Within HSE06, the In₅P₄As (100) surface (I-4) (9.3 Å thick) is found to have an ionization potential of 4.80 eV.
the BaAgAsTe₃ (110) surface (P2₁/m) (11.6 Å thick) was studied in vdW-DF-cx, where its ionization potential equals 4.22 eV.
the Sc₂Te₃ (010) surface (P2₁/m) (6.1 Å thick) was studied in r²SCAN, where its ionization potential equals 5.35 eV.
Within r²SCAN, the (001) surface of TbAgTe2 (P-421m) (9.4 Å film) (remark: not the ground state) is found to have an ionization potential of 5.42 eV.
the Mg₂Zn₃S₄Se (100) surface (Imm2) (7.8 Å thick) was studied in r²SCAN, where its ionization potential equals 6.30 eV.
Within HSE06, the AgSnInSe₃ (010) surface (Cmcm) (13.4 Å thick) is found to have an ionization potential of 5.33 eV.
Within rev-vdW-DF2, the CuAl₂Se₃I (010) surface (Cm) (3.9 Å thick) is found to have an ionization potential of 5.44 eV.
Within HISS, the Cs₂RuCl₆ (110) surface (Fm-3m) (3.6 Å thick) is found to have an ionization potential of 7.60 eV.
Within PBEsol, the GeSb₂Se₂Te₂ (10-11) surface (R-3m) (10.6 Å thick) is found to have an ionization potential of 4.51 eV.
the Pb₃SnSe₂Te₂ (010) surface (Cm) (8.8 Å thick) was studied in LDA, where its ionization potential equals 4.85 eV.
An atomically thin sheet of Zr₂TiSe₆ was studied in HISS, where its ionization potential equals 6.34 eV.
A film, in (110) orientation, of Cs₂NaTiCl₆ (t ≈ 11 Å, outermost Cl atoms replaced with Br) was studied in r²SCAN, where its ionization potential equals 4.76 eV.
the In₂AlSb₃ (010) surface (Imm2) (20.3 Å thick) was studied in PBEsol, where its ionization potential equals 4.59 eV.
the GdTaO₄ (010) surface (P2/c) (16.4 Å thick) was studied in HSE06, where its ionization potential equals 8.49 eV.
Within r2SCAN+rVV10, the SnPtO₄ (110) surface (I4₁md) (9.3 Å thick) is found to have an ionization potential of 6.99 eV.
Within BEEF-vdW, the BaZrF₆ (110) surface (Cmme) (12.6 Å thick) is found to have an ionization potential of 8.62 eV.
the RbIO₂F₂ (100) surface (Pca2₁) (8.4 Å thick) was studied in r²SCAN, where its ionization potential equals 6.65 eV.
Within PBEsol, the Tl₂SeBr₆ (101) surface (I4/m) (5.9 Å thick) is found to have an ionization potential of 6.55 eV.
Within SCAN, the Zn₂STe (11-20) surface (R3m) (4.0 Å thick) is found to have an ionization potential of 5.96 eV.
Within N12-SX, the Al₂Si₂O₇ (010) surface (P2₁/c) (4.7 Å thick) is found to have an ionization potential of 8.58 eV.
An atomically thin sheet of Sn₂InSbTe₅ (Cmc2₁) (2L) was studied in HSE06, where its ionization potential equals 4.76 eV.
the In₂Ga₂P₃As (11-20) surface (P3m1) (4.0 Å thick) was studied in HSE06, where its ionization potential equals 6.07 eV.
Within r²SCAN, the InGaTe₂ (101) surface (I4/mcm) (13.0 Å thick) is found to have an ionization potential of 4.24 eV.
Within SCAN, the ilmenite-type MgGeO₃ (10-11) surface (12.3 Å thick) is found to have an ionization potential of 6.25 eV.
The (11-20) surface of Ga2Al2N3P (R3m) (8.2 Å film) was studied in HSE06, where its ionization potential equals 4.94 eV.
the Pd₂TeSe₆ (11-20) surface (P-31m) (13.4 Å thick) was studied in PBEsol, where its ionization potential equals 4.96 eV.
Within r²SCAN, the In₃GaPSb₃ (010) surface (Cm) (4.4 Å thick) is found to have an ionization potential of 5.14 eV.
Within PBEsol, the AlBP₂ (100) surface (Pmn2₁) (5.2 Å thick) is found to have an ionization potential of 5.56 eV.
The (11-20) surface of RbBiF6 (R-3) (7.8 Å film) was studied in HSE06, where its ionization potential equals 11.46 eV.
Within r2SCAN+D3(BJ), the (010) surface of Cu2HfS3 (P21/m) (7.3 Å film) is found to have an ionization potential of 5.33 eV.
the monoclinic wolframite ScNbO₄ (010) surface (11.3 Å thick) was studied in r²SCAN, where its ionization potential equals 7.34 eV.
Within HSE06, the CsLaSTe (11-20) surface (R3m) (6.7 Å thick) is found to have an ionization potential of 4.28 eV.